## trigonal Ir2Ni intermetallic in P-3m1, No. 164, uniaxial ε_[11-20] = +2%, ε_⊥ = 0
DFT (PBEsol) results
net spin moment: 0.0 Bohr magnetons per atom

## full-Heusler Co2MnSn
PBEsol+SOC results
net spin moment: 1.3 Bohr magnetons per atom
experimental value: saturation moment per atom 1.27 μB

## cubic niobium rhodium bismuth antimonide (Nb4Rh4BiSb3) in P-43m, No. 215
DFT (PBEsol) results
net spin moment: 0.2 Bohr magnetons per atom

## rhombohedral cerium palladium zinc oxide (Ce2PdZnO6) in R-3, No. 148
DFT (PBEsol) results
net spin moment: 0.2 Bohr magnetons per atom

## triclinic MnS2Sc2Se2 in P1, No. 1
hybrid DFT (HSE06) results
net spin moment: 0.7 Bohr magnetons per atom

## orthorhombic manganese silicide (Mn5Si) in Cmmm, No. 65, under an applied pressure of 4 GPa
DFT (PBEsol) results
net spin moment: 0.5 Bohr magnetons per atom

## tetragonal manganese iron nitride (Mn2Fe2N) in P4/mmm, No. 123
DFT (PBEsol) results
net spin moment: 0.6 Bohr magnetons per atom

## CsCl-type MnNi, uniaxial strain ε = +4.5% along [001]
BLYP results
net spin moment: 2.2 Bohr magnetons per atom

## cubic iron tantalum fluoride (FeTaF6) in Fm-3m, No. 225, uniaxial strain ε = -1% along [001]
TM results
net spin moment: 0.4 Bohr magnetons per atom

## MnFeZn4 in P4/mmm, +0.8% uniaxial strain along [100]
BLYP results
net spin moment: 0.9 Bohr magnetons per atom

## orthorhombic B4Ca2Fe4NO in Cmmm, No. 65
PBEsol+SOC results
net spin moment: 0.4 Bohr magnetons per atom

## tetragonal MnCuZn6 intermetallic in P4/mmm, No. 123, (001) plane strained biaxially by -2%
hybrid DFT (HSE06) results
net spin moment: 0.5 Bohr magnetons per atom

## HfZr2VN4 in I4/mmm, on the lattice of HfZr2NbN4
DFT (r2SCAN) results
net spin moment: 0.3 Bohr magnetons per atom

## L12 NiPt3, under +6.75% shear between [110] and [001]
r2SCAN+SOC results
net spin moment: 0.4 Bohr magnetons per atom

## tetragonal RhCo5 intermetallic in P4/mmm, No. 123
DFT (PBEsol) results
net spin moment: 1.5 Bohr magnetons per atom

## tetragonal FeCo2Mg4 intermetallic in I4/mmm, No. 139
DFT (r2SCAN) results
remark: doubtful: it relaxed to a cell whose proportions differ from the given one's by over 8%
net spin moment: 0.8 Bohr magnetons per atom

## tetragonal Cr2PtAu5 intermetallic in I4/mmm, No. 139
r2SCAN+rVV10 results
net spin moment: 1.1 Bohr magnetons per atom

## tetragonal CuNi2Co intermetallic in P4/mmm, No. 123
DFT (r2SCAN) results
net spin moment: 0.8 Bohr magnetons per atom

## tetragonal InScTi2Ag2 intermetallic in I4mm, No. 107
PBEsol+SOC results
net spin moment: 0.2 Bohr magnetons per atom

## orthorhombic magnesium nickel oxide (Mg2NiO3) in Immm, No. 71, uniaxial strain ε = -1% along [100]
PBE0-1/3 results
net spin moment: 0.0 Bohr magnetons per atom

## CaCrMnP2 in I-4m2, +3% biaxial strain in the (100) plane, other dimensions held
SCAN+rVV10 results
net spin moment: 0.8 Bohr magnetons per atom

## Sc2ZrCo3 in P4/mmm
hybrid DFT (HSE06) results
net spin moment: 0.2 Bohr magnetons per atom

## monoclinic copper nickel zirconium oxide (Cu2NiZrO4) in P2/m, No. 10
DFT (PBEsol) results
net spin moment: 0.2 Bohr magnetons per atom

## tetragonal FPrS in P4/nmm, No. 129
PBEsol+SOC results
net spin moment: 0.7 Bohr magnetons per atom

## tetragonal MnCo2Pd intermetallic in P4mm, No. 99, under an applied pressure of 9 GPa
PBEsol+SOC results
net spin moment: 1.8 Bohr magnetons per atom

## orthorhombic ZrFe3Co2 intermetallic in Imm2, No. 44
DFT (PBEsol) results
net spin moment: 1.5 Bohr magnetons per atom

## monoclinic sodium thallium iron sulfide (NaTlFe2S4) in C2, No. 5
mTASK results
net spin moment: 0.0 Bohr magnetons per atom

## MnBi2O6 in P-31m
DFT (PBEsol) results
remark: not the ground state
net spin moment: 0.3 Bohr magnetons per atom

## rhombohedral lithium ruthenium chloride (LiRuCl6) in R-3, No. 148
M11 results
remark: not the ground state
net spin moment: 0.4 Bohr magnetons per atom

## Hf2CrN in P63/mmc
OFR2 results
remark: not the ground state
net spin moment: 0.5 Bohr magnetons per atom

## triclinic Br3IMo2O2 in P1, No. 1
PBEsol+SOC results
remark: doubtful
net spin moment: 0.3 Bohr magnetons per atom

## orthorhombic lithium rhodium oxide (Li3RhO4) in Cmmm, No. 65, (010) plane strained biaxially by +1%
DFT (PBEsol) results
net spin moment: 0.0 Bohr magnetons per atom